First-principles data

kyawthuite (BiSbO4), (100) surface plane by r²SCAN (remark: may be polar) -> surface energy 1.69 J/m2